First-principles data

hexagonal CrSi2, under uniaxial strain of +1.2% in the [0001] direction by HSE06 → calculated band-gap energy 1.43 eV [expt.: unstrained CrSi2 (C40, P6222): band gap 0.35 eV (single crystal)]
rhombohedral S2W by PET-MAD-S 1.6 (machine-learned potential) (remark: doubtful: it includes the strain energy of another functional's geometry) → formation energy from the elements -0.94 eV per atom [expt.: S2W (C7, P63/mmc): formation enthalpy -259.4 kJ/mol (298.15 K)]
ordered W0.25Mo0.75S2 (P-6m2), (0001)-plane biaxial strain: -1% by GFN1-xTB (tight binding) (remark: doubtful: it relaxed to a cell whose proportions differ from the given one's by over 8%) → elastic strain energy 2.233 meV atom⁻¹, mean in-plane stress (negative in compression) -2.084 GPa
Al3N6Sc2Y (Cm) by MACE-MPA-0 (machine-learned potential) → formation energy from the elements -1.37 eV per atom
PtS2Se2W (C2/m), under an applied pressure of 1 GPa by LDA → DOS within ~0.2 eV of E_F 0.453 states/eV per atom
ordered In0.2Al0.8Sb (Cm) by PBE (remark: doubtful: it includes the strain energy of another functional's geometry) → formation energy from the elements -0.15 eV per atom
CoCuPd (P-3m1) by r2SCAN → DOS within ~0.2 eV of E_F 0.768 states/eV per atom, spin polarisation in the vicinity of the Fermi level -60.39 %, maximum atom-resolved spin moment 2.019 μB
ordered Sr1.5Ca0.5CoO3 (Cm) by PBE+U → formation energy from the elements -2.48 eV per atom
CrF2 (P21/c), +0.75% uniaxial strain along [100] by r2SCAN → maximum atom-resolved spin moment 3.770 μB, elastic strain energy 0.058 meV atom⁻¹, uniaxial normal stress (compression negative) 0.393 GPa [expt.: unstrained CrF2 (distorted rutile, P21/c): ordered moment 4 μB (for Cr)]
ordered In0.5Al1.5O3 (C2/m) by PBE0@PBE → calculated band-gap energy 5.66 eV
Zr2Si2SO7 (Cm) by SevenNet-l3i5 (machine-learned potential) → bulk modulus B 105 GPa
thortveitite-type In2O7Si2 by rev-vdW-DF2 (remark: doubtful) → directionally averaged hole effective mass (harmonic mean) 2.110 m_e
IrO8RuTi2 (Cmm2), uniaxial [010] strain of -3%, laterally clamped by LDA → DOS within ~0.4 eV of E_F 0.426 states/eV per atom, maximum atom-resolved spin moment 0.004 μB
ordered Sr0.5Ca0.5CO3 (Pmc2_1), (001)-plane biaxial strain: +1.5% by r2SCAN → distance from strontium to the furthest atom in its first coordination sphere 2.832 angstrom, strain perpendicular to the (001) plane -1.714 %
MnFePt6 (P4/mmm) by PET-OMat-S (machine-learned potential) → stiffness matrix element C44 101.8 GPa, ν (Hill average) 0.324, longitudinal wave velocity of the polycrystalline aggregate 4.098 km/s, polycrystalline shear wave velocity 2.092 km/s, θ_D from elastic constants 282.8 K
ZnPtO3 (Cmcm), at 4 GPa by HSE06@PBE → calculated band-gap energy 2.73 eV